First-principles data

| formula | symmetry | case | functional | remark | result |
|---|---|---|---|---|---|
| amorphous oxide with a metal composition of In:Ga:Zn = 1:1:2 | - | In atom (neighbours O at 2.01, 2.10, 2.21, 2.23 and 2.28 Å; nearest metal Zn at 3.01 Å; 2.24 Å from the defect) at an O vacancy (charge +1; the missing O was bonded to 1 In, 1 Ga and 2 Zn; nearest metals Zn at 1.9 Å, Zn at 1.9 Å, In at 2.2 Å, Ga at 2.9 Å and Ga at 3.6 Å) | HSE06 on r2SCAN geometries | not checked against measurements; a learned potential made the glass; it may ionize in a larger cell; this method's Ga and In couplings were 30 to 70% too small in two measured radicals; the isotropic part lacks core polarization; this form is never the stable one in HSE06 | isotropic part of the ¹¹⁵In hyperfine tensor 208 MHz; A_min(¹¹⁵In) (hyperfine principal value of smallest magnitude) 186 MHz; ¹¹⁵In A-tensor principal value (middle by absolute value) 192 MHz; largest-magnitude eigenvalue of the In-115 hyperfine matrix 247 MHz |
| gaseous Zr(NMe2)2 | - | - | r2SCAN-D4//PBE0-D3(BJ) | a ground state's spin is unsure | E(triplet) − E(singlet) -2.6 kJ mol⁻¹ |
| beta-Ga2O3 | C2/m | W on Ga's site, charge +2, spin 1/2, on the Ga site with 6 O at a mean 2.00 Å, about Cs symmetry, nucleus: Ga with 4 O at 1.82 to 1.91 Å, 3.51 Å from the atom with the most spin, mean of 2 alike | DD-PBE0 on HSE06 geometries | the isotropic part lacks core polarization | A_iso(⁶⁹Ga) 14.3 MHz; Ga-69 dipolar hyperfine constant A_dip (A∥ = A_iso + 2A_dip) 0.92 MHz |
| pentatitanium trisilicide | P63/mcm | vacancy-mediated migration of Au, substitutional on the Ti site, paired with V_Ti | optB86b-vdW on r2SCAN geometries | not checked against measurements; activation energies built on it missed their lab check | Em along [001] 2.64 eV; upper bound on the barrier to 3D long-range migration, Em 3.15 eV; highest saddle-point energy for solute jumps, relative to the most stable solute–vacancy pair 1.14 eV |